1. Ni2PtAg5 intermetallic [Cmmm]: r²SCAN bulk modulus K 134 GPa
2. CdHgSSe [P3m1]: PET-OMAD-S (machine-learned potential) bulk modulus K 54 GPa
3. AgPt3Cu2Al10 intermetallic [Amm2]: MACE-MPA-0 (machine-learned potential) bulk modulus K 112 GPa
4. FeCoGaSi [F-43m]: r²SCAN bulk modulus K 236 GPa